Simulation summary

Formula	Symmetry	System	Theory	Remark	Result
Li₄Ca(BO₃)₂	Pnnm	vacant O site, 4g site at (0.07, 0.65, 0)	r2SCAN with HSE06 band edges	further charges may be stable	no. of unpaired electrons for defect charge +2 0.00; no. of unpaired electrons for defect charge +1 1; no. of unpaired electrons for defect charge 0 0.00
Ag₃InGa₂Se₆	I4̄	(103)-oriented surface, terminated by 3 Se, with In₂Ga beneath, from the bulk band edges	HSE06 hybrid DFT	-	ionisation energy 6.03 eV
CuSi₂P₃	Cc	C on the P site, 4a site (0.12, 0.25, 0.88), most favorable growth conditions for the defect	r2SCAN with HSE06 band edges	-	formation energy E_f of the defect with charge 0 for a Fermi level at the top of the valence band 1.85 eV; formation energy E_f of the defect with charge -1 for a Fermi level at the top of the valence band 1.89 eV
magnesium germanium nitride	Cm	Ge-on-N antisite defect, 2a position with (x, y, z) = (0.2, 0, 0.09)	r2SCAN with HSE06 band edges	further charges may be stable	PL FWHM (300 K, hole capture, initial charge -1) 0.45 eV
MgHgTe₂	I4̄2d	Mg-on-Hg antisite defect, at the allowed chemical potentials that minimize its formation energy	r2SCAN+rVV10 with HSE06 band edges	-	midgap formation energy -0.03 eV
Pr₂(HPO₃)₃·H₂O	P2₁/c	La on the Pr site, 4e site (0.32, 0.08, 0.27), in equilibrium with the decomposition products of the host	r2SCAN with HSE06 band edges	further charges may be stable	midgap formation energy 0.02 eV
anatase titanium dioxide	I4₁/amd	Li on the Ti site, at the allowed chemical potentials that minimize its formation energy	r2SCAN with HSE06 band edges	-	formation energy E_f of the defect with charge +2 for a Fermi level at the top of the valence band 2.83 eV; formation energy E_f of the defect with charge 0 for a Fermi level at the top of the valence band 4.47 eV; formation energy E_f of the defect with charge -3 for a Fermi level at the top of the valence band 8.42 eV
Sr₃Zn₃Al	C2/m	(010)-oriented surface, Sr₃Zn₃Al-terminated, with Sr₃Zn₃Al beneath	r2SCAN meta-GGA	-	work function 2.96 eV
ErMoO₄F	P2₁/c	O-on-F antisite defect	HSE06 hybrid DFT	4f levels left out	trap level E_t − E_v (3+/2+) 0.27 eV; trap depth E_c − E_t (3+/2+) 4.97 eV; trap level E_t − E_v (2+/+) 1.26 eV; trap depth E_c − E_t (2+/+) 3.98 eV; trap level E_t − E_v (+/0) 1.81 eV; trap depth E_c − E_t (+/0) 3.43 eV
Ba₂LaAlTe₅	Cmc2₁	(010)-oriented surface, Te-terminated, with Te beneath, from the bulk band edges	HSE06 hybrid DFT	-	electron affinity (EA) 4.41 eV
face-centered cubic aluminum	-	-	r2SCAN meta-GGA	-	closest Al–Al contact distance 2.82 Å
La2Fe2Si2C	C2/m	(100) surface, ending in half a plane of C over La	r2SCAN meta-GGA	-	work function 2.29 eV
gold(III) phosphate	C2/c	(110)-oriented surface, terminated by half a layer of O, with O, O, P, Au, P, O, O, 2 O and Au beneath and, on the other side, terminated by half a layer of O, with Au, 2 O and O beneath	r2SCAN meta-GGA	-	average surface energy 1.15 J/m2; mean tensile surface stress averaged over in-plane directions -0.6 N/m
rock-salt magnesium selenide	-	interstitial Li atom	HSE06 hybrid DFT	-	trap level E_t − E_v (+/0) 2.64 eV; trap depth E_c − E_t (+/0) 0.01 eV
Pb₀.₆₂₂Cd₀.₃₇₈S	Fm3̄m	configurationally random alloy	r2SCAN+rVV10	-	E_mix 23.9 meV per atom; regular-solution coefficient of the mixing energy 0.203 eV per shared site; density ρ 7.08 g cm⁻³; relative volume deviation from Vegard's law 0.5 %
alumina	-	migration of the K interstitial, θ-phase, charge state +1	RPA+ on r2SCAN's orbitals	this method missed its lab check	migration energy barrier in the [0 1 0] direction 0.75 eV
GaN	-	In migration by the interstitial mechanism, wurtzite, charge +3	RPA+ on r2SCAN's orbitals	In r2SCAN a form with the displaced host atom further from the guest, or the host further rearranged, lies up to 0.3 eV below the lowest compact form; this method missed its lab check	(0 0 1) in-plane migration barrier 1.11 eV
Ba₄Nb₂TeO₁₂	R3m	N on the O site, on the 9b lattice site at 0.17, 0.83, 0.33	r2SCAN with HSE06 band edges	-	trap level E_t − E_v (0/-) 1.58 eV; trap depth E_c − E_t (0/-) 2.85 eV
ZrSnF₆	P2/c	vacant F site, 4g site at (0.11, 0.2, 0.03)	r2SCAN+rVV10 with HSE06 band edges	further charges may be stable	PL FWHM (300 K, hole capture, initial charge 0) 0.74 eV
La2Ti2O7	P21	Ti on La's site, site 2a at 0.35 0.54 0.89	HSE06 hybrid DFT	further charges may be stable	PL FWHM (300 K, hole capture, initial charge 0) 0.79 eV
GeAsP	P2₁	(001)-oriented surface, As-terminated, with P beneath, from the bulk band edges	r2SCAN+rVV10	-	electron affinity (EA) 4.39 eV
Ba4Sr8Ca	R-3m	(10-113) surface, ending in Ba4Sr8Ca over Ba4Sr8Ca	r2SCAN meta-GGA	-	γ_surf 0.37 J/m2
Sr2InTaO6	P21/c	Li on Sr's site	r2SCAN with HSE06 band edges	-	no. of unpaired electrons for defect charge +1 0.00; no. of unpaired electrons for defect charge 0 1; no. of unpaired electrons for defect charge -1 0.00
Be₂Sn₂As₃P	C2	(001)-oriented surface, terminated by half a layer of P, with Be beneath, from the bulk band edges	r2SCAN meta-GGA	-	electron affinity (EA) 3.90 eV
HfTaSn	I4/mmm	(101)-oriented surface, terminated by half a layer of Ta, with Sn beneath	r2SCAN meta-GGA	-	work function 4.39 eV
DyPS4	I41/acd	F on S's site, site 32g at 0.09 0.11 0.0, in the growth that favours it most	r2SCAN with HSE06 band edges	-	midgap formation energy 1.37 eV
Ba₃GeO₅	I4/mcm	(101)-oriented surface, terminated by half a layer of O, with O and Ba beneath, from the bulk band edges	r2SCAN meta-GGA	-	electron affinity (EA) 0.67 eV
AgCuZrTe₃	C2/m	(401̄)-oriented surface, Te-terminated, with Cu and Te beneath	r2SCAN+rVV10	-	Te surface-atom displacement along the outward normal, referenced to the slab center 0.07 Å
fergusonite LaNbO4	C2/c	Zr on La's site	r2SCAN with HSE06 band edges	further charges may be stable	no. of unpaired electrons for defect charge +1 0.00; no. of unpaired electrons for defect charge 0 1
beta-Ga2O3	C2/m	In on Ga's site next to interstitial O	PBE0	-	trap level E_t − E_v (+/0) 1.85 eV; trap level E_t − E_v (0/2-) 3.46 eV
Sb₆O₇(SO₄)₂	Ccc2	(010)-oriented surface, O-terminated, with Sb beneath, from the bulk band edges	r2SCAN meta-GGA	-	ionisation energy 6.77 eV
Ba2ScO3F	I4mm	Ba on Sc's site	r2SCAN with HSE06 band edges	further charges may be stable	trap level E_t − E_v (0/-) 1.35 eV; trap depth E_c − E_t (0/-) 3.69 eV